Ti₈RhCu₃ [P4/mmm] was studied in r²SCAN, where its ρ_calc equals 6.13 g/cm^3, its formation energy ΔEcp relative to the most competing phases equals 11 meV per atom, its cohesive energy Ec equals 4.79 eV atom⁻¹ and its density of states at the Fermi energy equals 0.42 per eV per atom.